Simulation summary

1. BaIrGeO6 (P312): HSEsol (remark: not the ground state) net spin moment 0.33 μB per atom
2. CrAu5 (Cmmm, #65), under biaxial strain of -2.25% in the (001) plane: PBEsol+SOC net spin moment 0.00 μB per atom
3. MnCoNi10 (C2/m, #12): optB88-vdW net spin moment 0.90 μB per atom
4. CoC2N2S2 (C2/m), at 2 GPa: N12 net spin moment 0.14 μB per atom